{"compound": "rutile SnO2", "space_group": "P42/mnm", "system": "Ni on Sn's site, charge +1, spin 1/2, about C2v symmetry, nucleus: Sn with 6 O at 2.06 to 2.09 Å, 4.89 Å from the atom with the most spin, mean of 4 alike", "method": "DFT-HSE06", "remark": "the isotropic part lacks core polarization", "isotropic ¹¹⁹Sn hyperfine coupling a [MHz]": 9.85, "axial ¹¹⁹Sn hyperfine coupling b (A∥ = a + 2b) [MHz]": -0.52}